Compound & System & Method & Remark & Forward barrier [eV] \\
\hline
Si dangling bond (two O neighbors and one Si neighbor) near the interface between SiO$_2$ and Si$_{0.75}$Ge$_{0.25}$(110) pseudomorphically strained to Si & 1.4 Å into the amorphous SiO2 from interface 1, total charge 0, reaction: Si• + H2O → Si-OH + H & RPBE & one path at one site in one model; the released atom ends up bonded, not free; an end point may not be fully relaxed; more than one step, with one saddle converged; the path dips below its start; not checked against measurements & 0.46 \\